Calculated properties

| Compound | Symmetry | Case | Theory | Remark | Result |
|---|---|---|---|---|---|
| the gas-phase ion-pair formation e⁻ + thd → (CH3)3CCCHC(O)C(CH3)3⁺ + O⁻ + e⁻ | - | parent molecule: the neutral radical of the 2,2,6,6-tetramethyl-3,5-heptanedionato ligand | B2GP-PLYP-D3(BJ)//ωB97X-D3(BJ) | not checked against measurements | thermochemical threshold energy at 0 K 10.71 eV |
| gaseous Sn(OH)(acac) | - | name: (acetylacetonato)(hydroxo)tin | ωB97M-V//ωB97X-D3(BJ) | - | C 2p share of the extra electron's orbital in the relaxed anion 64 %; O 2p share of the extra electron's orbital in the relaxed anion 20 %; H 1s share of the extra electron's orbital in the relaxed anion 9 %; share of the extra electron's orbital in the relaxed anion that lies outside the free atoms' occupied shells 4 %; root-mean-square radius of the extra electron's orbital in the relaxed anion 2.1 Å |
| first intermediate in silicon nitride etching by aqueous HF, modeled as Si-N cleavage in the Si(NH2)2F-NHSiH3 cluster | - | 6 further explicit waters, etchant at 1 mol/L, associative path; at this point: adduct | ωB97M-V/SMD//B3LYP-D4 | - | Si-N Wiberg bond order (bond to the leaving group) 0.79; intrinsic atomic orbital charge on the central Si 1.86 e; intrinsic atomic orbital charge on the leaving N -1.18 e |
| monoclinic P21/c ZrO2 with Si replacing 6.25% of the cations, the Si filling neighbouring cation planes one after another, normal to the polar phase's c axis | - | Zr30Si2O64 supercell, cell shape and volume relaxed to zero stress | DFT-PBEsol | - | mean static permittivity (at fixed strain) 19.6; lowest principal static permittivity (at fixed strain) 16.6; middle principal static permittivity (at fixed strain) 19.7; highest principal static permittivity (at fixed strain) 22.5 |
| interstitial Mg impurity in carbon-doped silicon oxide (SiCOH) with 2 CH3 per 3 Si | - | Fermi level in the centre of the gap | HSE06 on r²SCAN geometries | not checked against measurements; the glass is a bond-switching model | most stable charge state 2 e |
| anatase (TiO2) | - | F dopant on an O site neighboring an Al dopant on a Ti site, charge-state-specific ground-state geometry | DFT-HSE06 | not checked against measurements | relaxation volume (charge 0) -2.3 Å³; slope of the formation energy with tensile biaxial strain in the (001) plane (charge 0) 16 meV/%; slope of the formation energy with tensile strain under uniaxial stress along [100] (charge 0, minimum over orientations) 2 meV/%; slope of the formation energy with tensile strain under uniaxial stress along [100] (charge 0, maximum over orientations) 11 meV/% |
| propane adsorbed on α-cristobalite SiO2(101) with 4.9 single silanols per nm² | - | adsorbed without dissociation, 0.61/nm² | r²SCAN+rVV10 | - | net Bader charge on the adsorbate 0.00 e; vacuum level shift on adsorption -0.05 eV |
| gas-phase reaction CF2CCHCCF → CF2CCCCF + H | - | - | a collision-limit estimate on PBE0-D3(BJ) with Lindemann falloff | not checked against measurements | log10 of an upper bound on the rate constant in s⁻¹ (300 °C, in 100 Pa of N2) -12.4 |
| the reaction Co(tmeda)* → Co(CH3N(CH2)CH2CH2N(CH3)CH3)* + H* on Co/Si-terminated CoSi(100) | - | tmeda: tetramethylethylenediamine | optB88-vdW//rev-vdW-DF2 | the same calculation in rev-vdW-DF2 missed its lab check | activation barrier from the adsorbed reactant 0.61 eV |
| formation of [MoO2(H3SiO4)2(H2O)2] and H2O from [MoO2(H3SiO4)(OH)(H2O)2] and H4SiO4 in aqueous solution | - | ligand, in any protonation state: silicate | ωB97M-V/SMD//B3LYP-D4 with no outer waters | not checked against measurements, and ωB97M-V/SMD's mean absolute error on binding constants is 8.1 log units | log10 of the equilibrium constant at 25 °C -0.3; standard Gibbs energy of reaction at 25 °C 1.9 kJ/mol |
| near-interface oxygen vacancy in a-HfO2/a-Al2O3 | - | site in the amorphous Al2O3 film, 1.0 Å off interface 2, bonds to 2 aluminum and 1 hafnium | TASK | one site in one model; a metastable level in HSE06; the same calculation in HSE06 missed its lab check | transition level above valence band of amorphous HfO2 (+1/0) 2.68 eV |
| diamond-cubic Ge | - | interstitial F atom neighboring the vacancy, at the measured lattice, charge -2, spin 1/2, about C1 symmetry, nucleus: Ge with 4 Ge at 2.46 to 2.49 Å, 4.26 Å from the atom with the most spin | PBEsol on HSE06 geometries | probably depends on the cell's size; sensitive to the k-mesh | net spin on the atom (in its Voronoi cell) 0.030 electrons |
| net reaction Mo(CO)6 → Mo + 6 CO (solid Mo, gas-phase Mo(CO)6 and CO) | - | - | CCSD(T) with measured sublimation enthalpies | - | reaction enthalpy at 298 K 2.57 eV |
| hydrogen-passivated Si0.5Ge0.5(100)-(2×1) surface with a single H on every dimer atom | - | reaction Ge-H* + Ge2H6 → Ge-GeH3* + GeH4, A = 1.22 nm² per cell | optB88-vdW//r²SCAN+rVV10 | r2SCAN+rVV10 missed its lab check on barriers; one random arrangement of the alloy | activation barrier (from the adsorbed state) 2.04 eV; transition-state energy (relative to the separated reactants) 1.57 eV |
| SiBrCl_ads → SiBr_ads + Cl_ads on silicon-terminated tetragonal MoSi2(112) | - | - | rev-vdW-DF2 | - | Cl-Si distance in the transition state (breaking bond) 2.31 Å; magnitude of the transition state's imaginary frequency (rigid slab) 62 cm-1; net Bader charge on the adsorbate in the transition state -0.39 e; zero-point correction to the forward barrier -0.02 eV |
| CH3CH(CH3)NCH* dissociation to CH3CH(CH2)NCH* + H* on the CoAl(110) surface exposing both Al and Co | - | - | harmonic transition-state theory on r²SCAN+rVV10//rev-vdW-DF2 | the same calculation in rev-vdW-DF2 missed its lab check on barriers; the slab's lower magnetic state isn't used | log10 of the forward rate constant in s⁻¹ (200 °C) 5.0; log10 of the forward rate constant in s⁻¹ (300 °C) 6.3; log10 of the forward rate constant in s⁻¹ (400 °C) 7.2; log10 of the backward rate constant in s⁻¹ (300 °C, per site at unit coverages) 2.8 |
| t-phase (P42/nmc) Hf0.5Zr0.5O2 with Y and Ge dopants on 6.25% and 3.12% of the cation sites and compensating vacancies on 1.56% of the O sublattice | - | fully relaxed, single Zr15Hf14Y2GeO63 SQS | r²SCAN+rVV10 | not checked against measurements | shortest edge of the pseudocubic cell 5.083 Å; middle edge of the pseudocubic cell 5.083 Å; longest edge of the pseudocubic cell 5.158 Å |
| formation of [As(C2H3O2)(OH)2] and H2O from [As(OH)3] and C2H4O2 in aqueous solution | - | ligand, in any protonation state: acetate | PBE0-D3(BJ)/SMD//B3LYP-D4 with no outer waters | not checked against measurements, and ωB97M-V/SMD's mean absolute error on binding constants is 8.1 log units | log10 of the equilibrium constant at 25 °C -3.1 |
| gaseous Mo(CO)(PF3)⁻ | - | anion of: carbonyl(trifluorophosphine)molybdenum | ωB97M-V//ωB97X-D3(BJ) | - | ground-state spin multiplicity 2 |
| gas-phase dissociative ionization e⁻ + Ir(CO)(PMe3) → Ir(CO) + PMe3⁺ + 2 e⁻ | - | - | ωB97M-V//ωB97X-D3(BJ) | not checked against measurements | thermochemical threshold energy at 0 K 10.09 eV |
| first transition state in the aqueous cleavage of the Si-O bond of Si(CH3)(OH)2-OSiH3 (a cluster model of a low-k organosilicate) by H2PO4⁻ | - | 3 further explicit waters, etchant at 1 mol/L, associative path; at this point: Si-O forms | ωB97M-V/SMD//B3LYP-D4 | - | Si-O Wiberg bond order (bond to the leaving group) 0.63; intrinsic atomic orbital charge on the central Si 1.79 e; intrinsic atomic orbital charge on the leaving O -1.03 e; Si-O Wiberg bond order (forming bond) 0.24 |
| hydrogen interstitial defect in a-In-Zn-O, In/Zn = 2/1 | - | site average | HSE06 + transition-state theory with r²SCAN prefactors | a learned potential made the glass; not checked against measurements; only 9 of 32 sites gave a value; in r2SCAN it would probably ionise first at most sites; a larger cell would probably lower r2SCAN's barrier at most sites | log10 of the lowest-barrier hop's rate per second (charge -1, from H on metal to a hydroxyl, at 100 °C) -2.2; log10 of the lowest-barrier hop's rate per second (charge -1, from H on metal to a hydroxyl, at 250 °C) 2.3; log10 of the lowest-barrier hop's rate per second (charge -1, from H on metal to a hydroxyl, at 400 °C) 4.9 |
| reactant complex of the gas-phase reaction Ru(C2H5)Cp(CO)2 + SiCl(OSiH3)3 → RuCpCl(CO)2 + Si(OSiH3)3(CH2CH3) | - | singlet; second reactant: a molecular model of a chloride; surface modeled: silica | ωB97M-V//ωB97X-D3(BJ) | not checked against measurements | enthalpy at 298 K relative to the separated reactants -23.5 kJ/mol |
| Ga-doped Pbcn HfO2 (18.8 cat.% Ga) with compensating O vacancies on 4.69% of O sites | - | fully relaxed, single Hf26Ga6O61 SQS | HSE06 on r²SCAN+rVV10 geometries | not checked against measurements | theoretical band gap (counting any defect levels) 5.21 eV |
| B interstitial at the Σ5 (310)[001] symmetric tilt grain boundary in CsCl-type NiAl | - | area per solute atom of 0.78 nm² | RPBE | not checked against measurements | segregation energy from an interstitial site in bulk NiAl (negative if bound) (most stable site) -3.10 eV |
| SiHCl3(a) → SiCl3(a) + H(a) on the Si-terminated (111) face of CoSi2 | - | - | RPBE//rev-vdW-DF2 | not checked against measurements | reaction energy (each species adsorbed separately) -0.66 eV |
| beta-Si3N4 | P63/m | Zr on Si's site, net spin 1 μB at charge -1 and 0 μB at charge -2 | DFT-r2SCAN | such values missed their lab check | relaxation energy (charge -1, from the geometry of charge -2) 1.47 eV; Huang Rhys factor (charge -1, from the geometry of charge -2) 30; effective phonon energy (charge -1, along the -1/-2 configuration coordinate) 45 meV; relaxation energy (charge -2, from the geometry of charge -1) 1.02 eV; Huang Rhys factor (charge -2, from the geometry of charge -1) 19; effective phonon energy (charge -2, along the -1/-2 configuration coordinate) 46 meV |
| distorted cubic TaN(100) without adsorbates | - | surface Ta atom (bonded to 5 N, and to F of the adsorbate; 0.5 Å below the adsorbate-free surface's top heavy atom; one of 2 alike) beside reacted F2 (split into 2 × F (on Ta)), coverage 0.65 × 10¹⁴ cm⁻² | r²SCAN+rVV10 | the thin slab distorts; the surface is metastable, as it has a lower form; other products may be lower | shortest bond length Ta-N 2.20 Å; longest bond length Ta-N 2.32 Å; bond length Ta-F (to the adsorbate) 1.90 Å |
| pristine copper (111) surface | - | one impact of a neutral 25 eV Ar atom, incident along the normal, on a line that passes 0.71 Å from Cu at the top and 1.90 Å from Cu at the top, slab at 0 K | r²SCAN molecular dynamics | not checked against measurements; one trajectory, not a mean | kinetic energy of the reflected Ar 5.26 eV; share of its energy that the reflected Ar keeps 21.0 %; exit angle of the reflected Ar (from the normal) 28 degrees; scattering angle of the reflected Ar (from its incident direction) 152 degrees |
| clean (0001) surface of ruthenium | - | reaction MoO2Br2 → MoOBr2* + O*, A = 1.01 nm² per cell | r²SCAN+rVV10 | not checked against measurements; a structure isn't fully relaxed; other bonds change too | reaction energy (from the separated reactants to the adsorbed products, with the surface annealed) -4.02 eV |
| Ir(111) surface with a 1/4 ML (2×2) oxygen overlayer in fcc hollow sites | - | surface Ir atom (bonded to 9 Ir, and to Cl and Ta of the adsorbate; 1.2 Å below the adsorbate-free surface's top heavy atom) beside reacted TaCl5 (split into Cl4Ta (on Ir and O) and Cl (on Ir)), coverage 0.98 × 10¹⁴ cm⁻² | PBEsol ΔSCF on r²SCAN+rVV10 geometries | its lab check passed, but had no case like this; other products may be lower | core-level Ir 4f7/2 binding energy (from the Fermi level, calibrated to one measured line) 60.65 eV; core-level Ir 4f7/2 binding-energy shift (relative to the substrate's own line) -0.16 eV |
| quartz-type GeO2 | - | interstitial Na atom | DD-RSH-CAM | a lower state may be missing; the host's gap may be too wide; this method missed its lab check | transition level above valence band (+1/0) 8.18 eV; transition level below conduction band (+1/0) 0.49 eV |